DFT results

LAK on r2SCAN geometries gives an In atom (bonded to 6 O; 3.92 Å from the defect) at an O vacancy holding two H (charge +2; as one H on metal and a hydroxyl; the missing O was bonded to 1 In and 2 Ga; nearest metals Ga at 1.9 Å, Ga at 2.1 Å, In at 2.3 Å, Zn at 2.9 Å and Zn at 3.1 Å) in amorphous InGaZnO4 (remark: such values missed their lab check, which had only other elements; a learned potential made the glass; includes a lasting rearrangement of the glass; the sign means little, as η is near 1) a ¹¹⁵In quadrupole coupling C_Q (eQV_zz/h) of -118 MHz.
DFT-r2SCAN predicts that a complex of an interstitial H atom and a vacancy on the N sublattice in h-boron nitride (space group P63/mmc, no. 194) (at the measured lattice, charge 0, Cs symmetry, local vibrational mode: the only one, mainly a stretch of B-H) has a harmonic vibrational wavenumber of 2679 cm⁻¹, a harmonic vibrational frequency of the deuterated defect (H → D) of 1979 cm⁻¹ and a harmonic vibrational wavenumber after ¹¹B → ¹⁰B isotope substitution at a site 1.18 Å from the H of the defect of 2690 cm⁻¹.
DFT-HSE06 gives interstitial C next to interstitial C in diamond cubic Si (space group Fd-3m) (charge -1, spin 1/2, about Cs symmetry, nucleus: Si with 4 Si at 2.32 to 2.36 Å, 3.43 Å from the atom with the most spin, mean of 2 alike) a site spin magnetisation (Voronoi-cell integration) of 0.030 electrons, a Ns↑ − Ns↓ in the atom's PAW sphere of 0.003 electrons and a PAW-sphere p spin population of the atom of 0.012 electrons.
DFT-PBEsol predicts that Rh2CaB2 (space group Fddd, no. 70) (r2SCAN structure, axes a < b < c) has a (ρ₀λ)_a, constant mean free path of 34.0 ×10⁻¹⁶ Ω m², a resistivity–mean free path product for transport along b, constant-λ approximation of 32.2 ×10⁻¹⁶ Ω m², a c-axis ρ₀λ figure of merit in the constant-mean-free-path approximation of 61.0 ×10⁻¹⁶ Ω m² and a ρ0λ from the directionally averaged conductivity in the constant-mean-free-path approximation of 39.0 ×10⁻¹⁶ Ω m².
PBE0-D3(BJ)//ωB97X-D3(BJ) predicts that the gas-phase dissociation WCl5(SH) → WCl4(SH) + Cl (remark: not checked against measurements) has a bond cleavage energy at 0 K of 1.85 eV.
rev-vdW-DF2 predicts that the dissociation of adsorbed BBB into adsorbed B2 and B on the Al/Rh-terminated RhAl(110) surface (remark: not checked against measurements) has a ΔEr (each adsorbed species calculated separately) of 0.53 eV.
r2SCAN+rVV10 predicts that tetragonal (P4mm) BaTiO3(001) sandwiched between SrO-terminated SrMoO3(001) electrodes under short-circuit conditions (17 cation planes thick, ending in TiO2, cubic perovskite SrMoO3 strained to fit the film, abrupt single-domain model) (remark: not checked against measurements; carriers spilled into the film in r2SCAN+rVV10, so barriers and fields reflect a pinned band edge, not the interface) has an out-of-plane polarisation P⊥ (film-centre structure, zero field) of 25.4 μC/cm² and a D (mid-film) of 24.6 μC/cm².
rev-vdW-DF2 on r2SCAN+rVV10 geometries predicts that one Ca atom on free-standing graphene with a divacancy (remark: the same calculation in r2SCAN+rVV10 missed its lab check) has a binding energy at the most stable site, relative to the free atom (positive = bound) of 2.86 eV, a ΔETS for atom permeation, referenced to the gas-phase atom of 0.39 eV, an energy of the lowest-energy site referenced to the adatom on the pristine sheet of -1.95 eV and a transition-state energy for passing through the sheet, relative to an adatom on the pristine sheet of 1.31 eV.